Simulation summary

Calculations on restructured clean β-Ga2O3(010) after a surface hydrogen uptake of 20.4 atoms nm⁻² (1.37 nm² surface cell) with r2SCAN+rVV10 (remark: a rebuilt layer, which a real surface needn't reach; from a provisional projection) yield a mean ICOHP of the intact O–Ga back bonds before modification, for surface O bonded to 1 H of the added atoms of -4.95 eV and a mean ICOHP of remaining oxygen–gallium back bonds after the modification at surface O attached to 1 added H of -4.75 eV.
Calculations on initially clean GaN(10-10) with 4.1 adsorbed HF molecules per nm² (0.99 nm² surface cell) with r2SCAN+rVV10 (remark: from a provisional projection) yield a mean ICOHP of the intact N–Ga back bonds before modification, for surface N bonded to 1 H of the added atoms of -7.05 eV and a mean ICOHP of remaining nitrogen–gallium back bonds after the modification at surface N attached to 1 added H of -5.64 eV.